Relaxed structures from a DFT study of a regular Al-O bond near the interface of amorphous Al2O3 on SnO(001)

They can include metastable forms and reference structures, such as a clean host or a free molecule. Learned potentials proposed many of the starting structures, and made any amorphous part.

A reaction's end (Al50FHO123Sn48), relaxed in r2SCAN+rVV10:
223
Lattice="10.7281 0 0 0 10.7281 0 0 0 28.4067" pbc="T T T"
Sn 6.873 2.046 1.62
Sn 4.29 4.736 1.63
Sn 9.723 4.773 1.596
Sn 6.981 7.469 1.602
Sn 9.568 10.152 1.6
Sn 1.55 2.09 1.655
Sn 1.696 7.497 1.845
Sn 4.175 10.09 1.883
O 8.295 3.423 2.679
O 5.703 6.066 2.744
O 0.135 0.78 2.785
O 8.168 0.755 2.82
O 2.927 3.421 2.838
O 5.603 3.387 2.839
O 8.393 6.11 2.751
O 0.369 6.158 2.812
O 5.604 8.735 2.843
O 0.235 8.839 2.779
O 8.29 8.806 2.83
O 2.801 0.747 2.909
O 5.503 0.707 2.866
O 0.246 3.46 2.875
O 3.033 6.099 2.865
O 2.916 8.781 3.122
Sn 9.56 2.108 3.924
Sn 7.017 4.747 3.886
Sn 9.639 7.46 3.93
Sn 4.228 2.105 4.007
Sn 1.62 4.748 3.993
Sn 4.373 7.363 4.04
Sn 6.937 10.117 3.984
Sn 1.447 10.186 4.041
Sn 1.538 2.044 6.413
Sn 6.896 2.006 6.404
Sn 4.284 4.701 6.415
Sn 9.645 4.707 6.396
Sn 1.557 7.409 6.411
Sn 6.927 7.375 6.413
Sn 4.169 10.065 6.42
Sn 9.528 10.064 6.412
O 0.143 0.696 7.514
O 5.505 0.663 7.539
O 8.292 3.345 7.511
O 8.307 6.026 7.54
O 2.941 6.056 7.53
O 0.156 8.735 7.54
O 5.523 8.706 7.529
O 2.824 0.693 7.581
O 8.182 0.665 7.589
O 5.609 3.344 7.587
O 0.24 3.38 7.592
O 2.926 3.376 7.552
O 5.629 6.03 7.582
O 0.264 6.062 7.558
O 2.843 8.744 7.616
O 8.21 8.712 7.604
Sn 4.219 2.014 8.704
Sn 9.578 2.015 8.685
Sn 1.594 4.72 8.693
Sn 6.966 4.682 8.693
Sn 4.231 7.379 8.703
Sn 9.598 7.374 8.7
Sn 6.842 10.049 8.708
Sn 1.478 10.082 8.701
Sn 1.551 1.952 11.078
Sn 9.629 4.59 11.068
Sn 4.325 4.667 11.103
Sn 1.514 7.395 11.14
Sn 9.455 10 11.132
Sn 6.869 1.918 11.173
Sn 6.789 7.322 11.166
Sn 4.099 10.022 11.21
O 0.092 0.632 12.141
O 8.323 3.242 12.246
O 0.277 3.297 12.249
O 2.982 3.329 12.165
O 8.263 5.928 12.201
O 0.193 5.984 12.22
O 2.914 6.032 12.163
O 5.474 0.611 12.336
O 2.782 0.675 12.347
O 5.637 3.294 12.334
O 0.002 8.678 12.28
O 5.427 8.666 12.332
O 8.149 0.557 12.394
O 5.601 5.962 12.369
O 8.092 8.591 12.401
O 2.736 8.723 12.405
Sn 1.656 4.655 13.315
Sn 9.51 7.252 13.28
Sn 9.604 1.922 13.372
Sn 4.175 2.002 13.473
Sn 6.962 4.607 13.464
Sn 4.126 7.306 13.525
Sn 1.397 10.039 13.509
Sn 6.766 9.982 13.519
F 1.062 7.458 14.409
H 10.695 2.994 15.507
Al 10.698 6.895 15.737
O 0.036 3.896 15.864
O 1.52 6.075 16.322
O 3.33 8.652 16.499
Al 1.56 4.398 16.821
O 9.355 6.041 16.846
O 0.4 8.313 16.758
Al 2.107 7.602 17.046
O 2.835 3.388 17.198
Al 9.724 4.356 17.261
O 9.069 0.049 17.384
O 0.75 1.522 17.411
Al 4.064 9.688 17.65
O 8.8 2.946 17.685
O 5.983 3.977 17.731
Al 10.102 9.335 17.722
Al 2.387 1.887 17.915
O 8.548 8.514 17.939
O 3.588 0.604 17.963
Al 9.875 1.504 17.991
O 5.856 9.336 18.035
Al 7.524 10.168 18.23
O 0.444 4.551 18.255
Al 8.608 6.821 18.314
Al 7.122 2.916 18.453
O 4.574 6.606 18.571
O 1.924 7.024 18.747
O 6.88 1.171 18.766
O 6.995 6.573 18.839
Al 5.76 7.825 19.012
Al 5.929 5.098 19.066
O 3.242 9.23 19.174
O 0.163 9.392 19.314
Al 0.679 5.856 19.471
O 9.629 6.164 19.597
O 9.747 1.194 19.699
O 2.386 1.845 19.769
Al 3.43 6.096 19.783
Al 3.202 0.181 19.904
O 7.258 4.031 19.868
Al 1.766 8.506 20.01
O 7.861 10.033 20.014
O 2.086 4.949 20.279
Al 6.607 0.711 20.529
O 4.772 5.093 20.512
Al 9.709 10.02 20.546
O 4.749 0.502 20.724
O 0.708 7.211 20.847
O 5.873 8.291 20.751
Al 2.268 3.232 20.879
O 3.163 7.297 21.111
Al 10.152 1.968 21.174
O 2.071 9.929 21.158
Al 9.563 6.626 21.406
O 9.111 8.411 21.391
O 6.416 2.232 21.481
Al 7.406 3.827 21.635
Al 7.395 8.932 21.595
O 0.745 3.001 21.674
O 10.23 0.342 21.923
O 3.737 3.105 21.865
O 9.009 3.099 21.901
O 8.015 5.756 21.944
Al 4.795 1.727 22.028
Al 4.637 7.858 21.978
Al 1.644 6.363 22.153
O 7.04 10.614 22.155
Al 4.504 4.777 22.299
O -0.001 5.526 22.398
O 5.135 6.426 22.815
Al 2.259 9.419 22.818
Al 10.263 3.854 23.002
O 2.782 5.219 22.971
O 4.023 9.154 23.023
O 6.182 4.261 23.077
Al 6.881 6.272 23.207
O 7.04 8.173 23.154
O 1.645 7.785 23.296
Al 10.655 0.513 23.646
O 4.547 1.017 23.618
Al 7.536 0.541 23.68
O 1.53 10.562 23.907
O 10.636 2.243 23.995
O 7.441 2.2 24.191
O 9.091 10.608 24.194
O 9.257 4.346 24.41
Al 4.813 9.912 24.428
Al 6.015 3.283 24.743
O 4.152 3.611 24.709
Al 2.807 4.76 24.703
O 7.286 6.559 24.91
O 6.557 10.332 24.883
Al 1.591 7.379 25.005
Al 7.063 8.372 24.962
Al 3.883 1.765 25.156
O 1.214 4.244 25.26
O 5.271 8.337 25.322
Al 8.535 2.916 25.493
O 3.029 6.371 25.485
O 0.079 6.661 25.522
Al 0.636 2.49 25.639
O 3.748 10.556 25.697
O 2.241 1.781 25.754
Al 10.225 4.968 25.769
O 1.575 8.849 25.865
Al 1.831 10.669 25.864
O 0.103 0.525 25.997
O 5.441 1.967 25.956
O 7.128 3.954 25.97
Al 9.231 10.525 25.984
O 8.583 8.794 26.072
Al 7.196 5.64 26.41
Al 4.451 7.15 26.377
Al 6.462 0.669 26.498
O 8.166 1.118 26.492
O 9.998 3.261 26.519
Al 9.705 7.496 26.707
O 8.902 5.915 26.917
O 5.676 6.148 27.057
O 3.551 8.187 27.508
Al 4.011 9.944 27.47
O 5.674 10.409 27.645
Al 1.711 8.644 27.663
O 2.241 10.367 27.721
O 0.028 8.159 27.908

A reaction's end (Al50FHO123Sn48), relaxed in r2SCAN+rVV10:
223
Lattice="10.7281 0 0 0 10.7281 0 0 0 28.4067" pbc="T T T"
Sn 7.145 1.975 1.636
Sn 4.577 4.626 1.637
Sn 10.016 4.744 1.609
Sn 7.196 7.393 1.613
Sn 9.76 10.124 1.631
Sn 1.818 2.027 1.688
Sn 1.869 7.439 1.849
Sn 4.341 9.997 1.868
O 8.612 3.381 2.657
O 8.646 6.07 2.732
O 5.717 0.596 2.815
O 0.369 0.745 2.802
O 3.276 6.027 2.783
O 5.962 5.963 2.771
O 5.764 8.64 2.821
O 0.394 8.808 2.803
O 8.453 8.752 2.833
O 8.389 0.72 2.906
O 3.245 3.341 2.873
O 5.924 3.278 2.887
O 0.555 3.425 2.894
O 0.608 6.113 2.899
O 3.028 0.671 2.962
O 3.076 8.68 3.14
Sn 9.829 2.077 3.948
Sn 7.308 4.673 3.895
Sn 4.507 2.001 4.027
Sn 1.917 4.691 4.009
Sn 4.58 7.27 4.025
Sn 9.847 7.417 3.954
Sn 7.12 10.046 3.989
Sn 1.656 10.118 4.068
Sn 7.202 1.933 6.442
Sn 4.62 4.607 6.447
Sn 9.983 4.631 6.433
Sn 1.896 7.318 6.445
Sn 7.261 7.302 6.441
Sn 9.835 9.992 6.446
Sn 1.842 1.954 6.452
Sn 4.479 9.975 6.453
O 8.617 3.278 7.538
O 0.445 0.609 7.567
O 3.122 0.596 7.611
O 5.806 0.578 7.572
O 8.484 0.6 7.623
O 0.56 3.293 7.644
O 3.248 3.279 7.57
O 5.933 3.262 7.648
O 5.98 5.944 7.604
O 0.62 5.974 7.602
O 3.297 5.962 7.566
O 8.657 5.963 7.57
O 5.855 8.629 7.558
O 8.541 8.637 7.645
O 0.485 8.658 7.553
O 3.176 8.637 7.665
Sn 4.529 1.924 8.742
Sn 9.888 1.937 8.728
Sn 1.939 4.627 8.732
Sn 7.31 4.609 8.729
Sn 4.586 7.286 8.734
Sn 9.948 7.298 8.734
Sn 1.799 9.985 8.736
Sn 7.166 9.974 8.742
Sn 1.867 1.835 11.137
Sn 7.219 1.859 11.236
Sn 10.007 4.47 11.15
Sn 4.704 4.565 11.156
Sn 2.014 7.25 11.192
Sn 7.289 7.255 11.185
Sn 9.868 9.914 11.2
Sn 4.539 9.952 11.201
O 3.298 3.206 12.199
O 0.452 0.513 12.269
O 3.145 0.565 12.341
O 8.644 3.175 12.328
O 0.659 5.841 12.274
O 3.386 5.889 12.278
O 6.067 5.9 12.33
O 8.731 5.858 12.289
O 0.526 8.541 12.311
O 5.952 8.62 12.284
O 8.489 0.473 12.382
O 5.823 0.551 12.399
O 0.603 3.168 12.366
O 5.955 3.232 12.433
O 3.274 8.63 12.386
O 8.617 8.51 12.491
Sn 10.031 7.157 13.295
Sn 2.029 4.481 13.395
Sn 9.943 1.842 13.518
Sn 4.514 1.899 13.521
Sn 7.337 4.55 13.516
Sn 4.637 7.247 13.525
Sn 1.859 9.939 13.53
Sn 7.184 9.911 13.543
F 2.044 7.235 14.176
H 1.911 6.674 15.059
O 10.456 4.573 15.672
Al 10.306 6.506 15.898
O 1.509 6.228 16.181
O 3.013 8.779 16.491
Al 1.306 4.476 16.615
O 0.039 8.154 16.71
O 8.867 6.036 16.948
O 2.554 3.461 17.096
Al 9.466 4.365 17.135
Al 1.809 7.741 17.083
O 8.831 0.024 17.354
O 0.498 1.638 17.358
O 8.567 2.952 17.607
Al 3.809 9.769 17.638
O 5.735 4.013 17.724
Al 9.803 9.265 17.682
Al 9.632 1.506 17.924
Al 2.133 1.98 17.869
O 3.332 0.683 17.951
O 8.245 8.513 18.003
O 5.588 9.383 18.028
O 0.213 4.69 18.106
Al 7.269 10.192 18.222
Al 6.897 2.954 18.416
Al 8.287 6.821 18.424
O 4.287 6.669 18.546
O 6.644 1.21 18.738
O 1.645 7.082 18.733
O 6.687 6.612 18.961
Al 5.462 7.88 19.025
Al 5.674 5.114 19.074
O 2.981 9.292 19.157
O 10.644 9.406 19.253
Al 0.423 5.884 19.437
O 9.517 1.226 19.645
O 9.386 6.17 19.636
O 2.133 1.915 19.733
O 7.032 4.057 19.846
Al 3.17 6.13 19.759
Al 2.947 0.252 19.877
Al 1.514 8.551 20.008
O 7.613 10.091 20.007
O 1.826 4.981 20.237
Al 6.364 0.759 20.51
O 4.508 5.124 20.493
Al 9.468 10.061 20.496
O 4.499 0.557 20.702
O 0.466 7.255 20.849
O 5.609 8.372 20.754
Al 2.03 3.28 20.864
Al 9.914 2.011 21.121
O 2.919 7.335 21.092
O 1.818 9.977 21.149
Al 9.341 6.666 21.419
O 8.87 8.453 21.355
O 6.177 2.278 21.463
Al 7.18 3.866 21.619
Al 7.156 8.982 21.58
O 0.506 3.035 21.652
O 9.993 0.386 21.876
O 3.496 3.142 21.855
O 8.78 3.13 21.882
O 7.791 5.786 21.942
Al 4.56 1.768 22.017
Al 4.388 7.897 21.968
O 6.799 10.662 22.147
Al 1.405 6.409 22.15
Al 4.272 4.815 22.287
O 10.504 5.562 22.406
O 4.912 6.468 22.793
Al 2.029 9.464 22.809
Al 10.038 3.88 22.988
O 2.553 5.26 22.952
O 3.789 9.194 23.016
O 5.952 4.299 23.06
O 6.838 8.213 23.142
Al 6.659 6.319 23.197
O 1.42 7.83 23.292
Al 10.439 0.555 23.589
O 4.325 1.051 23.606
Al 7.331 0.583 23.662
O 1.299 10.6 23.902
O 10.425 2.272 23.985
O 7.227 2.241 24.17
O 8.893 10.648 24.176
O 9.047 4.375 24.403
Al 4.606 9.951 24.409
Al 5.801 3.325 24.725
O 3.933 3.648 24.691
Al 2.586 4.795 24.686
O 7.089 6.599 24.898
O 6.356 10.371 24.865
Al 1.38 7.421 25.001
Al 6.875 8.412 24.951
Al 3.67 1.801 25.146
O 1.004 4.269 25.254
O 5.077 8.374 25.292
Al 8.324 2.95 25.482
O 2.824 6.408 25.459
O 10.604 6.691 25.518
Al 0.421 2.51 25.636
O 3.541 10.586 25.686
O 2.034 1.81 25.756
Al 10.021 4.996 25.763
O 5.232 2.009 25.935
O 1.361 8.887 25.874
Al 1.623 10.703 25.879
O 10.632 0.565 26.037
O 6.917 3.992 25.954
Al 9.039 10.567 25.967
O 8.41 8.831 26.078
Al 4.261 7.178 26.337
Al 7.003 5.676 26.399
Al 6.265 0.717 26.463
O 7.967 1.162 26.458
O 9.787 3.291 26.51
Al 9.527 7.519 26.732
O 8.707 5.939 26.917
O 5.481 6.189 27.036
Al 3.834 9.966 27.449
O 3.374 8.215 27.465
O 5.49 10.457 27.613
Al 1.548 8.649 27.666
O 2.075 10.375 27.749
O 10.618 8.112 27.945

A reaction's end (Al50FHO123Sn48), relaxed in r2SCAN+rVV10:
223
Lattice="10.7281 0 0 0 10.7281 0 0 0 28.4067" pbc="T T T"
Sn 7.027 2.271 1.546
Sn 7.122 7.686 1.539
Sn 4.42 4.92 1.593
Sn 9.924 5.016 1.575
Sn 9.736 10.356 1.575
Sn 1.707 2.271 1.655
Sn 4.27 10.263 1.846
Sn 1.811 7.667 1.908
O 8.465 3.667 2.594
O 5.85 6.265 2.676
O 8.547 6.354 2.689
O 5.633 0.899 2.758
O 0.278 0.981 2.788
O 8.313 0.996 2.753
O 3.09 3.586 2.831
O 5.778 3.581 2.797
O 5.731 8.936 2.792
O 0.358 9.046 2.803
O 8.412 9.041 2.775
O 2.942 0.921 2.914
O 0.423 3.656 2.853
O 0.504 6.349 2.903
O 3.177 6.27 2.862
O 3.041 8.942 3.136
Sn 7.18 4.967 3.816
Sn 9.695 2.337 3.877
Sn 9.743 7.687 3.927
Sn 7.068 10.347 3.909
Sn 4.406 2.285 3.967
Sn 1.787 4.914 4.01
Sn 4.542 7.549 4.008
Sn 1.587 10.385 4.051
Sn 7.071 2.295 6.345
Sn 9.837 5.009 6.349
Sn 1.709 2.273 6.37
Sn 4.47 4.918 6.366
Sn 1.774 7.636 6.372
Sn 7.14 7.664 6.36
Sn 4.372 10.28 6.367
Sn 9.73 10.368 6.363
O 8.46 3.673 7.441
O 3.01 0.891 7.505
O 5.691 0.91 7.462
O 0.323 0.97 7.521
O 8.371 0.994 7.528
O 3.096 3.574 7.501
O 0.411 3.652 7.523
O 0.473 6.332 7.54
O 3.153 6.255 7.499
O 5.839 6.276 7.482
O 8.521 6.355 7.506
O 0.382 9.012 7.45
O 5.749 8.962 7.507
O 8.428 9.037 7.547
O 5.781 3.593 7.571
O 3.069 8.935 7.58
Sn 4.398 2.234 8.646
Sn 9.749 2.329 8.636
Sn 7.158 4.976 8.638
Sn 9.82 7.686 8.649
Sn 1.69 10.313 8.65
Sn 7.052 10.347 8.649
Sn 1.787 4.952 8.65
Sn 4.462 7.598 8.655
Sn 1.744 2.221 10.989
Sn 4.524 4.901 11.041
Sn 9.844 5.051 11.049
Sn 9.741 10.371 11.011
Sn 7.03 2.31 11.056
Sn 1.839 7.622 11.076
Sn 7.128 7.668 11.084
Sn 4.375 10.238 11.121
O 3.134 3.503 12.09
O 0.431 3.64 12.116
O 8.465 3.713 12.133
O 0.399 9.028 12.107
O 2.989 0.845 12.21
O 5.684 0.898 12.2
O 0.312 0.965 12.158
O 8.355 1.02 12.207
O 3.2 6.205 12.174
O 5.877 6.257 12.175
O 0.52 6.364 12.249
O 8.548 6.426 12.236
O 5.785 3.583 12.32
O 5.775 8.948 12.283
O 8.458 9.084 12.266
O 3.077 8.888 12.374
Sn 9.751 2.324 13.221
Sn 1.841 4.861 13.289
Sn 9.853 7.749 13.27
Sn 4.373 2.231 13.388
Sn 7.171 4.977 13.407
Sn 4.482 7.535 13.436
Sn 1.677 10.318 13.395
Sn 7.061 10.367 13.394
F 9.932 5.46 14.531
H 10.469 3.05 15.274
Al 10.331 6.497 15.853
O 10.685 3.571 16.072
O 1.327 5.917 16.214
O 3.094 8.472 16.528
O 0.148 8.03 16.707
Al 1.443 4.238 16.838
O 9.099 5.764 17.002
Al 1.866 7.413 17.037
O 2.688 3.198 17.241
Al 9.599 4.1 17.371
O 8.907 10.547 17.415
O 0.644 1.192 17.524
Al 9.928 9.096 17.729
Al 3.897 9.474 17.67
O 8.673 2.699 17.78
O 5.85 3.769 17.791
O 3.47 0.402 18.002
Al 9.752 1.25 18.032
Al 2.26 1.683 17.953
O 8.382 8.279 17.996
O 5.698 9.122 18.049
O 0.344 4.421 18.29
Al 7.364 9.954 18.27
Al 8.435 6.602 18.45
Al 6.987 2.704 18.513
O 4.422 6.406 18.603
O 1.753 6.845 18.745
O 6.73 0.962 18.81
O 6.827 6.38 18.966
Al 5.793 4.891 19.125
Al 5.588 7.636 19.066
O 3.129 9.027 19.219
O 0.019 9.172 19.312
Al 0.55 5.686 19.534
O 9.598 0.964 19.749
O 9.499 5.958 19.693
O 2.291 1.664 19.809
Al 3.306 5.899 19.83
O 7.139 3.839 19.916
Al 3.091 10.719 19.932
Al 1.629 8.326 20.026
O 7.72 9.824 20.047
O 1.961 4.772 20.325
Al 6.48 0.517 20.573
O 4.643 4.901 20.564
Al 9.588 9.838 20.568
O 4.626 0.312 20.773
O 5.732 8.124 20.797
Al 2.149 3.049 20.912
O 0.596 7.037 20.894
O 3.043 7.105 21.15
Al 10.024 1.774 21.205
O 1.937 9.743 21.179
O 8.994 8.23 21.431
O 6.293 2.048 21.519
Al 9.446 6.447 21.479
Al 7.274 8.751 21.624
O 0.613 2.822 21.68
Al 7.287 3.642 21.684
O 3.607 2.927 21.917
O 8.888 2.907 21.946
O 10.127 0.153 21.96
O 7.902 5.571 22.002
Al 4.509 7.678 22.023
Al 4.67 1.552 22.061
Al 1.534 6.193 22.202
O 6.941 10.438 22.191
Al 4.38 4.596 22.355
O 10.62 5.35 22.451
Al 2.14 9.246 22.843
O 5.017 6.249 22.86
Al 10.148 3.674 23.035
O 2.666 5.05 23.027
O 6.065 4.081 23.116
O 3.903 8.986 23.055
Al 6.763 6.104 23.249
O 6.927 7.999 23.186
O 1.534 7.616 23.343
Al 10.559 0.349 23.679
Al 7.441 0.383 23.705
O 4.445 0.85 23.653
O 1.432 10.396 23.938
O 10.553 2.083 24.024
O 7.34 2.037 24.232
O 8.993 10.453 24.228
Al 4.711 9.752 24.448
O 9.16 4.174 24.455
Al 5.912 3.121 24.78
O 4.051 3.453 24.751
Al 2.704 4.602 24.761
O 7.185 6.396 24.946
O 6.46 10.171 24.902
Al 6.966 8.211 24.992
Al 1.493 7.221 25.056
Al 3.784 1.603 25.188
O 1.116 4.085 25.326
O 5.172 8.178 25.343
Al 8.43 2.755 25.542
O 2.935 6.216 25.539
O 10.709 6.501 25.572
Al 0.535 2.328 25.678
O 3.655 10.402 25.724
O 2.143 1.623 25.779
Al 10.13 4.805 25.814
O 1.482 8.694 25.912
Al 1.737 10.514 25.893
O 0.007 0.368 26.024
O 5.341 1.806 25.99
O 7.021 3.798 26.009
Al 9.138 10.365 26.015
O 8.49 8.635 26.103
Al 7.1 5.485 26.448
Al 4.361 7.01 26.419
Al 6.373 0.505 26.503
O 8.073 0.96 26.523
O 9.895 3.095 26.565
Al 9.61 7.34 26.757
O 8.8 5.757 26.961
O 5.597 6.024 27.109
O 3.475 8.059 27.548
Al 3.923 9.814 27.493
Al 1.615 8.518 27.716
O 2.152 10.238 27.746
O 5.607 10.236 27.651
O 10.66 8.013 27.955

A reaction's end (Al50FHO123Sn48), relaxed in HSE06+D3(BJ):
223
Lattice="10.7281 0 0 0 10.7281 0 0 0 28.4067" pbc="T T T"
Sn 10.013 4.738 1.635
Sn 7.201 7.38 1.638
Sn 1.814 2.042 1.708
Sn 7.151 1.962 1.661
Sn 4.588 4.636 1.651
Sn 9.756 10.117 1.664
Sn 1.862 7.473 1.862
Sn 4.335 10.009 1.875
O 8.617 3.364 2.678
O 5.707 0.589 2.834
O 0.363 0.759 2.809
O 5.97 5.956 2.798
O 3.281 6.062 2.766
O 8.655 6.051 2.761
O 5.752 8.637 2.811
O 0.388 8.821 2.838
O 8.384 0.702 2.931
O 5.933 3.27 2.895
O 0.56 3.439 2.921
O 3.253 3.367 2.882
O 0.619 6.133 2.895
O 8.445 8.732 2.858
O 3.023 0.693 2.967
O 3.068 8.707 3.145
Sn 7.31 4.661 3.911
Sn 4.506 2.011 4.029
Sn 9.831 2.074 3.963
Sn 1.925 4.715 4.005
Sn 4.576 7.282 4.019
Sn 9.851 7.41 3.969
Sn 7.109 10.034 3.997
Sn 1.66 10.137 4.076
Sn 7.201 1.931 6.435
Sn 1.837 1.972 6.447
Sn 4.623 4.622 6.439
Sn 9.986 4.631 6.429
Sn 1.897 7.335 6.438
Sn 7.263 7.298 6.435
Sn 4.474 9.987 6.445
Sn 9.831 9.992 6.442
O 0.436 0.619 7.546
O 8.618 3.27 7.522
O 3.304 5.984 7.548
O 5.851 8.632 7.532
O 0.482 8.669 7.547
O 3.113 0.617 7.594
O 5.798 0.581 7.563
O 8.477 0.592 7.61
O 0.561 3.303 7.641
O 3.249 3.301 7.554
O 5.935 3.266 7.625
O 5.987 5.948 7.597
O 0.628 5.983 7.581
O 8.665 5.954 7.558
O 8.538 8.628 7.633
O 3.174 8.658 7.654
Sn 4.526 1.937 8.716
Sn 9.885 1.937 8.706
Sn 1.943 4.643 8.709
Sn 7.312 4.606 8.706
Sn 4.588 7.3 8.709
Sn 9.95 7.297 8.714
Sn 1.796 10 8.713
Sn 7.161 9.97 8.718
Sn 1.856 1.851 11.102
Sn 10.01 4.473 11.128
Sn 4.698 4.582 11.115
Sn 7.215 1.856 11.188
Sn 2.007 7.26 11.168
Sn 7.304 7.258 11.159
Sn 9.865 9.899 11.183
Sn 4.531 9.964 11.154
O 0.442 0.513 12.229
O 3.288 3.231 12.154
O 3.392 5.909 12.241
O 5.955 8.63 12.221
O 8.477 0.457 12.335
O 3.135 0.584 12.29
O 5.81 0.559 12.346
O 0.598 3.173 12.341
O 8.638 3.162 12.28
O 0.666 5.85 12.251
O 8.749 5.846 12.274
O 6.079 5.906 12.287
O 0.52 8.535 12.307
O 3.27 8.647 12.346
O 5.951 3.239 12.368
O 8.618 8.487 12.487
Sn 10.035 7.144 13.283
Sn 2.027 4.491 13.361
Sn 9.934 1.84 13.47
Sn 4.51 1.914 13.458
Sn 7.332 4.54 13.465
Sn 4.647 7.262 13.469
Sn 7.17 9.915 13.494
Sn 1.863 9.953 13.486
F 2.07 7.235 14.198
H 1.923 6.689 15.053
O 10.454 4.561 15.711
Al 10.306 6.493 15.911
O 1.494 6.228 16.197
O 2.995 8.778 16.531
Al 1.299 4.484 16.648
O 0.024 8.15 16.731
O 8.872 6.029 16.973
O 2.528 3.438 17.094
Al 1.788 7.737 17.102
Al 9.475 4.364 17.18
O 8.825 0.016 17.388
O 0.485 1.621 17.4
O 8.575 2.955 17.661
Al 9.796 9.257 17.713
Al 3.799 9.758 17.674
O 5.74 4.004 17.762
Al 2.118 1.971 17.892
O 3.313 0.67 17.98
Al 9.624 1.496 17.967
O 8.239 8.508 18.029
O 0.22 4.697 18.141
O 5.585 9.378 18.054
Al 7.268 10.187 18.257
Al 8.29 6.818 18.444
Al 6.899 2.952 18.459
O 4.294 6.665 18.576
O 6.649 1.207 18.774
O 1.648 7.085 18.754
O 6.69 6.605 18.975
Al 5.469 7.873 19.047
Al 5.672 5.112 19.1
O 2.986 9.29 19.192
O 10.641 9.398 19.277
Al 0.428 5.895 19.465
O 9.517 1.206 19.683
O 9.39 6.176 19.655
O 2.139 1.92 19.754
Al 3.172 6.136 19.785
Al 2.947 0.253 19.898
O 7.02 4.056 19.882
Al 1.517 8.552 20.028
O 7.611 10.084 20.035
O 1.827 4.99 20.264
Al 6.359 0.751 20.538
O 4.501 5.12 20.507
Al 9.47 10.056 20.521
O 4.497 0.564 20.72
O 5.615 8.364 20.771
Al 2.031 3.284 20.88
O 0.471 7.257 20.865
O 2.923 7.335 21.114
Al 9.919 1.994 21.154
O 1.819 9.975 21.165
Al 9.342 6.663 21.435
O 8.869 8.447 21.375
O 6.181 2.266 21.489
Al 7.181 3.855 21.646
Al 7.158 8.98 21.593
O 0.502 3.038 21.652
O 10.002 0.372 21.901
O 3.496 3.141 21.868
O 8.782 3.122 21.89
Al 4.56 1.771 22.03
O 7.801 5.78 21.964
Al 4.395 7.892 21.983
Al 1.413 6.402 22.156
O 6.79 10.653 22.163
Al 4.273 4.811 22.296
O 10.509 5.559 22.407
O 4.919 6.46 22.797
Al 2.034 9.449 22.816
Al 10.041 3.878 22.98
O 2.559 5.258 22.963
O 3.792 9.187 23.025
O 5.948 4.293 23.067
O 6.832 8.208 23.148
Al 6.66 6.321 23.198
O 1.43 7.817 23.301
Al 10.441 0.543 23.618
O 4.328 1.048 23.612
Al 7.32 0.583 23.67
O 1.302 10.584 23.903
O 10.432 2.268 23.972
O 7.225 2.239 24.178
O 8.878 10.648 24.171
O 9.057 4.367 24.397
Al 4.607 9.949 24.411
Al 5.798 3.318 24.729
O 3.933 3.639 24.697
Al 2.594 4.79 24.692
O 7.087 6.6 24.894
Al 6.872 8.409 24.95
O 6.353 10.367 24.87
Al 1.394 7.409 25.005
Al 3.67 1.793 25.147
O 1.012 4.263 25.254
O 5.08 8.376 25.299
Al 8.326 2.954 25.472
O 2.834 6.398 25.468
O 10.616 6.68 25.511
Al 0.426 2.51 25.614
O 2.03 1.8 25.746
O 3.542 10.587 25.682
Al 10.028 4.989 25.752
O 5.23 2.008 25.937
O 6.92 3.993 25.946
O 1.377 8.876 25.869
Al 1.623 10.692 25.865
O 10.624 0.547 25.996
Al 9.025 10.56 25.953
O 8.413 8.823 26.066
Al 4.269 7.179 26.342
Al 7.008 5.677 26.39
Al 6.259 0.713 26.462
O 7.962 1.148 26.463
O 9.792 3.281 26.495
Al 9.538 7.514 26.713
O 8.714 5.937 26.899
O 5.493 6.193 27.033
Al 3.828 9.964 27.442
O 3.378 8.212 27.469
O 5.475 10.469 27.615
Al 1.55 8.649 27.661
O 2.072 10.373 27.734
O 10.624 8.107 27.923
